First-principles data

CaZnSbH in R-3m by PBEsol -> elastic constant C13 22.07 GPa, elastic constant C33 88.59 GPa, elastic constant C44 31.99 GPa, Poisson's ratio (Hill average) 0.227, longitudinal speed of sound in a polycrystal 4.446 km/s, transverse speed of sound in a polycrystal 2.643 km/s
CsSnCl<sub>3</sub> in No. 140 by LDA -> elastic constant C13 21.16 GPa, elastic constant C33 65.67 GPa, elastic constant C44 3.17 GPa, Poisson's ratio (Hill average) 0.384
Al<sub>6</sub>PAs<sub>5</sub> in No. 156 by PBEsol -> elastic constant C13 37.49 GPa, elastic constant C33 151.7 GPa, elastic constant C44 31.82 GPa, Poisson's ratio (Hill average) 0.276, Vickers hardness (empirical estimate) 5.914 GPa, longitudinal speed of sound in a polycrystal 6.015 km/s
NaAsTe2 in R-3m by PBEsol -> elastic constant C13 21.80 GPa, elastic constant C33 49.85 GPa, elastic constant C44 19.60 GPa, Poisson's ratio (Hill average) 0.258, longitudinal speed of sound in a polycrystal 3.466 km/s, transverse speed of sound in a polycrystal 1.979 km/s
Cu<sub>3</sub>VSSe<sub>3</sub> in No. 160 by PBEsol -> elastic constant C13 29.46 GPa, elastic constant C33 68.65 GPa, elastic constant C44 28.73 GPa, Poisson's ratio (Hill average) 0.259, longitudinal speed of sound in a polycrystal 3.844 km/s, transverse speed of sound in a polycrystal 2.193 km/s
Na<sub>2</sub>Li<sub>2</sub>BaP<sub>2</sub> in No. 166 by HSE06 -> elastic constant C13 16.49 GPa, elastic constant C33 64.25 GPa, elastic constant C44 25.31 GPa, Poisson's ratio (Hill average) 0.196, longitudinal speed of sound in a polycrystal 5.146 km/s, transverse speed of sound in a polycrystal 3.166 km/s
LiInP in No. 164 by PBEsol -> elastic constant C13 27.04 GPa, elastic constant C33 100.9 GPa, elastic constant C44 30.63 GPa, Poisson's ratio (Hill average) 0.233, longitudinal speed of sound in a polycrystal 4.809 km/s, transverse speed of sound in a polycrystal 2.839 km/s
Ti<sub>2</sub>ZnGa in No. 123 by HSEsol -> elastic constant C13 113.8 GPa, elastic constant C33 168.0 GPa, elastic constant C44 119.3 GPa, Poisson's ratio (Hill average) 0.316, longitudinal speed of sound in a polycrystal 5.670 km/s, transverse speed of sound in a polycrystal 2.942 km/s